formula; functional; remark; reaction enthalpy at 298 K [eV]
Mo(s) formation from Mo(CH₂CHCH₂)₄(g) and 6 HCHO(g) with 6 C₂H₂(g), 6 CO(g) and 10 H₂(g) as by-products; ωB97M-V with measured sublimation enthalpies; this method missed its lab check; 11.15
conversion of gas-phase RuO₄ to solid elemental ruthenium and 2 equiv of O₂ gas; ωB97M(2) with measured sublimation enthalpies; the same calculation in ωB97M-V missed its lab check; 2.53